{"formula": "dehydrated surface of amorphous SiO2 bearing strained, exposed Si centers and 1.4 free OH groups per square nanometer", "case": "reaction SiH3Cl → SiH3* + Cl*, supercell area of 1.45 nm²", "xc": "r²SCAN+rVV10", "remark": "one patch of a glass that a learned potential made; the slab has a lower form", "q_Bader of the reacting O atom at the transition state [e]": -1.66, "q_Bader of the reacting Cl atom at the transition state [e]": -0.76}